{"compound": "(0001)-oriented β-Si3N4 with 6.0 NH2 and 6.0 NH surface species per nm²", "system": "band of the antisymmetric N-H stretch of weakly hydrogen-bonded NH2 bonded to Hf and Si (one mode per cell) at the reacting site before the step N-HfCl3* + N2H4 → N-HfCl2(NHNH2)* + HCl (earlier: HfCl4 binds at N-H and loses Cl as HCl), 1.5 nm² cell", "method": "rev-vdW-DF2", "mean length of the stretching bonds [Å]": 1.023}
{"compound": "SiO2(101) (α-cristobalite, 4.9 single silanols/nm²)", "system": "reaction Mg-O-H* + SiMe3(NMe2) → Mg-O-SiMe3* + HNMe2 (next cycle's ligand exchange; following O-H* + MgCp2 → O-Mg(C5H5)* + CpH and then O-Mg(C5H5)* + H2O → O-Mg(OH)* + CpH; the grafted Mg is bonded to two O and one OH of the surface), 1.63 nm² cell", "method": "r2SCAN+rVV10", "remark": "the reference surface relaxed to a lower form; the saddle covers only part of the step; the starting fragment isn't quite the equation's", "calculated gap of the thin slab with its surface states (at the transition state) [eV]": 5.03}
{"compound": "a free-standing (001) film of 6 cation layers cut from polar orthorhombic (Pca21) HfO2", "system": "polar axis c, with 3 H2O taken up on each face per 26 Å² cell, faces named by its polarization as cut", "method": "r2SCAN on r2SCAN+rVV10 geometries", "remark": "not checked against measurements; the film left that phase as it relaxed, and what it became depends on the search; some molecules are loosely bound and turn easily; sensitive to the arrangement of H", "vacuum level at the polarization's positive face minus that at its negative face [eV]": 0.88}
{"compound": "clean surface of Al2O3 in the amorphous phase", "system": "P atom (bonded to 3 H, and to Al of the surface) of intact adsorbed PH3, coverage 0.90 per nm²", "method": "r2SCAN on r2SCAN+rVV10 geometries", "remark": "one small patch, and a learned potential made the glass", "Bader charge of P (ground state) [e]": 1.37, "Bader charge of P (with the core hole, counting its charge) [e]": 0.22, "adsorbate's gain of Bader electrons with the core hole (which overstates the charge transfer)": 0.18}
{"compound": "divanadium nitride (V2N)", "space_group": "No. 162", "system": "B interstitial, under 1 bar each of B2H6 and H2, if no compound forms", "method": "RPBE on rescaled r2SCAN geometries", "remark": "not checked against measurements; the lowest interstitial has a host atom off its site, which may take a high barrier to reach; in the undisturbed crystal it would dissolve less, bind to vacancies more strongly and perhaps move faster; beyond the dilute limit, so only a formal value", "log10 of the solubility in B atoms per host atom (400 °C)": 0.3, "log10 of the solubility in B atoms per host atom (800 °C)": 2.0}
{"compound": "wurtzite GaN", "space_group": "P63mc", "system": "Al on Ga's site next to Ca on Ga's site, charge +1, spin 1, about C1 symmetry, nucleus: Ga with 4 N at 1.92 to 1.96 Å, 4.05 Å from the atom with the most spin", "method": "HSE", "remark": "the isotropic part lacks core polarization", "isotropic ⁶⁹Ga hyperfine coupling a [MHz]": -51.1, "axial ⁶⁹Ga hyperfine coupling b (A∥ = a + 2b) [MHz]": 0.94}
{"compound": "gaseous CoCp(CO)(NMe3)", "system": "name: carbonyl(cyclopentadienyl)(trimethylamine)cobalt", "method": "binary-encounter-Bethe (BEB) theory on G0W0 levels//ωB97X-D3(BJ)", "remark": "not checked against measurements; a ground state's spin is unsure", "peak total electron-impact ionization cross section [Å²]": 31.5, "electron energy at the peak of the ionization cross section [eV]": 81}
{"compound": "adsorbate-free Ru(0001)", "system": "band of the antisymmetric C-H stretch of CH3 bonded to N (2 modes per cell) at the reacting site before the step SiMe3* → SiMe2* + Me* (earlier: SiMe3(NMe2) dissociates at its bond to NMe2), 1.0 nm² cell", "method": "GGA-PBEsol", "mean length of the stretching bonds [Å]": 1.110}
{"compound": "the reaction HCOOH* → COOH* + H* on Mo(110) precovered with 10.7 CO per nm²", "system": "1.12 nm² cell", "method": "harmonic transition-state theory on RPBE//rev-vdW-DF2", "remark": "the barrier may be too high, as the path starts above the reactants' lowest state; any barrier to entering the layer is left out", "log10 of the reaction probability per collision from the gas (300 °C, if the layer doesn't block it)": -20.3}
{"compound": "Zr in place of one Pt atom 4.6 Å below the Pt(111) surface", "method": "BEEF-vdW on rescaled rev-vdW-DF2 geometries", "remark": "the same calculation in rev-vdW-DF2 missed its lab check on pure metals", "substitution energy (Zr taken from solid Zr, Pt returned to solid Pt) [eV]": -4.32}